Calculated properties

Within PW91, rock salt zirconium nitride (Fm$\bar{3}$m, no. 225) is found to have a DOS near E$_{F}$ (about ±0.2 eV) of 0.339 states/eV per atom, an average electron speed at the Fermi level of 10.10 10⁵ m/s, an isotropic shear modulus μ (Hill approximation) of 153.0 GPa, a Young's modulus (Voigt–Reuss–Hill average) of 381.6 GPa, a second-order elastic constant C$_{11}$ of 534.6 GPa and a second-order elastic constant C$_{12}$ of 110.4 GPa. In experiments on it, the shear modulus is 153 GPa (rock salt, average shear modulus), the Young's modulus is 510 GPa (fcc), the C11 is 471 GPa (rock salt) and the C12 is 88 GPa (rock salt).